First-principles data

TM gives a neutral vacancy on the Si sublattice (site 2 of 3) in La2Rh3AlSi4 [P-4m2] (30-atom cell) (remark: doubtful: the average over energy may be far from the value at the Fermi level itself, and can even change the other way) a N(E) within ~0.4 eV of E_F of 0.572 states/eV per atom.
PBEsol gives LaAgO [P4/nmm] an elastic constant C44 of 12.41 GPa, a ν (Hill average) of 0.344, a longitudinal sound speed in the polycrystalline material of 3.723 km/s, a transverse acoustic velocity v_T in polycrystalline form of 1.814 km/s and a Debye temperature Θ_D from the average sound velocity of 221.6 K.
r²SCAN gives Ti3MoC3 [Cmcm] a N(E) within ~0.4 eV of E_F of 0.332 states/eV per atom.
r2SCAN+D4 gives a substitutional As impurity at the N site (site 2 of 2) in LiCaGaN2 [P21/c] (1 in 16) a calculated maximum gap around the Fermi energy of 2.431 eV and a calculated energy gap between occupied and unoccupied states of 2.431 eV.
optB88-vdW gives the (100) surface of LaIr2Al2 [P4/nmm] (6.4 Å film) a work function φ of 4.21 eV.
mBEEF predicts that tin selenide (SnSe) [P21/m] has an optical transition energy (median) of 2.188 eV.
rMGGAC predicts that Ta2Te8ICl [P1] has a calculated band-gap energy of 0.53 eV.
r²SCAN gives a neutral vanadium-on-P antisite defect (9-fold site) in VNiP [P-62m] (27-atom cell) a N(E) within ~0.4 eV of E_F of 0.895 states/eV per atom.